First-principles data

At the HSE06 hybrid DFT level, intermetallic Sc₂TiNi₉ (P4/mmm, tetragonal) shows a near-Fermi-level density of states (DOS, window half-width ≈ 0.4 eV) of 0.566 states/eV per atom.

According to r2SCAN meta-GGA, a substitutional Li impurity at the Ge site (Li(Ge)) in chalcopyrite cadmium germanium diarsenide (I-42d, tetragonal) (x_Li = 25%) has a calculated energy gap between occupied and unoccupied states of 0.000 eV.

According to GAM, a substitutional Ag impurity at the Fe site (Ag(Fe)) in K₂FeGeTe₄ (I-42m, tetragonal) (substituted fraction x = 1/4) has a calculated energy gap between occupied and unoccupied states of 0.000 eV.

At the HSE12s level, intermetallic La₄YGa₅(101) surface (P4/mmm, tetragonal) (t_film = 10.8 Å) shows a near-Fermi-level density of states (DOS, window half-width ≈ 0.2 eV) of 0.651 states/eV per atom.

At the r2SCAN meta-GGA level, the neutral Zn vacancy (V(Zn)) (site 2 of 2) in intermetallic Ca₄Zn₃In (I4/mmm, tetragonal) (simulation box of 32 atoms) shows a near-Fermi-level density of states (DOS, window half-width ≈ 0.4 eV) of 0.640 states/eV per atom.

According to DFT (PBEsol), the (11-20) surface of InAl3P2Sb2 (R3m) (10.5 Å film) has an ionization potential of 5.06 eV.

According to DFT (PBEsol), a neutral Pt vacancy (site 3 of 4) in HfPt9Sn2 (P4/mmm) (24-atom cell, from the pure elements) has a defect formation enthalpy ΔHf of 1.10 eV.

At the HSE06+D3(BJ) level, the neutral S vacancy (V(S)) (site 1 of 7) in Nb₂Mo₂S₇Se (Pm, monoclinic) (24-atom supercell, elemental reference states) (remark: doubtful: it includes the strain energy of another functional's geometry) shows a defect formation enthalpy ΔHf of 3.59 eV.

According to DFT-LDA, intermetallic Au₃Ag₄In₂ (C2/m, monoclinic) has a calculated E_gap of 0.00 eV.

At the WC level, a substitutional Ni impurity at the Zn site (Ni(Zn)) in kesterite Cu₂ZnGeTe₄ (substituted fraction x = 1/4) (remark: doubtful: the moment doesn't fit the electron count, so bands are partly filled on this k-mesh) shows a calculated energy gap between occupied and unoccupied states of 0.000 eV.

According to r²SCAN+D3(BJ), a substitutional N impurity at the O site (N(O)) (site 1 of 3) in InWO₄F (C2/m, monoclinic) (substituted fraction x = 1/16) has a total spin moment per cell of 1 μ_B and a largest local magnetic moment (spin contribution) of 0.635 μ_B.

At the PET-OMAD-S (machine-learned potential) level, a (101)-oriented surface of yttrium scandium germanide Y₂ScGe₂ (P4/mbm, tetragonal) (t_film = 9.1 Å) shows a specific surface energy of 1.51 J m⁻².

At the DFT-LDA level, Pt2ZnSi (P21/m) shows a calculated E_gap of 0.00 eV.

According to DFT (PBEsol), Ta3Mo2Fe (P4/mmm) has a S-wave velocity of the polycrystalline material of 2.462 km/s and a Debye temperature derived from elastic moduli of 329.7 K.

According to SevenNet-0 (machine-learned potential), disilver carbonate (Ag₂CO₃) (P2₁/m, monoclinic) has a ΔHf of -0.80 eV/atom. Experiment gives it a formation enthalpy of -506 kJ/mol (monoclinic, 298 K).

According to DFT (PBEsol), intermetallic YTi₆Sn₄ (R-3m, rhombohedral) has a V/N of 19.3 Å3/atom.

According to AM05, Na₃Sr₂CaSb₂Bi(010) surface (Amm2, orthorhombic) (t_film = 13.9 Å) (remark: doubtful: it includes the strain energy of another functional's geometry) has a specific surface energy of 0.68 J m⁻².

At the DFT-LDA level, ordered InAs₀.₄Sb₀.₆ (Cm, monoclinic) (remark: doubtful: it includes the strain energy of another functional's geometry) shows a ΔHf of -0.11 eV/atom.

At the r²SCAN+SOC level, intermetallic Ti₂NbMo₃(010) surface (Amm2, orthorhombic) (t_film = 8.7 Å) shows a vacuum work function of 4.37 eV.

At the r2SCAN meta-GGA level, intermetallic AuAgIn (P4/nmm, tetragonal) shows a ΔHf of -0.11 eV/atom.

According to HSE12s, a neutral Mo vacancy (site 1 of 3) in WMo3C2 (P2) (24-atom cell) has a near-Fermi-level density of states (DOS, window half-width ≈ 0.4 eV) of 0.417 states/eV per atom.

According to DFT-LDA, a free-standing 2D crystal of ordered CuS₀.₅Te₀.₅ (P4mm, tetragonal) (2 monolayers) (remark: doubtful) has a vacuum work function of 6.16 eV.

At the HSE06 hybrid DFT level, the (100) surface of Ta5Co (C2/m) (14.4 Å film) (remark: doubtful: it includes the strain energy of another functional's geometry) shows a specific surface energy of 3.19 J m⁻².

At the HSE06 hybrid DFT level, Ru substituting for Ir (site 2 of 3) in MgLa2Ir4Si3 (C222) (1 in 12) (remark: doubtful: it includes the strain energy of another functional's geometry) shows a substitution energy E_sub of 0.32 eV.